PW91 gives Au$_{4}$NF (P$\bar{4}$3m, #215) (pressurized to 10 GPa) (remark: without LO-TO splitting) a highest optical phonon frequency at Γ of 703 1/cm.
PBEsol gives TiSiC$_{2}$ (R3m, #160) (under uniaxial strain of +1.2% in the [0001] direction) a total energy per atom referenced to zero strain of 1.648 meV/atom and a uniaxial normal stress (compression negative) of 3.933 GPa.
GLLB-SC gives tetragonal PbTiO3 (P4mm) (remark: doubtful) a CBM effective mass of 1.01 m_e.
mBJ predicts that SnGeO$_{3}$ (Amm2, #38) has a hole eff. mass (directional harmonic avg.) of 1.394 m_e.
PBEsol predicts that TiPt$_{3}$S$_{6}$Se$_{2}$ (P3m1, #156) (remark: doubtful) has a density of states within about 0.4 eV of the Fermi energy of 0.231 states/eV per atom.
SevenNet-0+D3(BJ) (machine-learned potential) predicts that MgZnCl$_{4}$ (P2/m, #10) has a compression modulus of 22 GPa.
r2SCAN gives an atomically thin sheet of ScSbSe$_{3}$ a theoretical smallest valence-to-conduction band gap at the same k-point of 1.609 eV.
SevenNet-l3i5 (machine-learned potential) predicts that Cr2WHfN4 (P3m1) (-3% biaxial strain in the (0001) plane, other dimensions held) has a total energy per atom referenced to zero strain of 27.05 meV/atom and an avg. in-plane stress (+ = tension) of -16.85 GPa.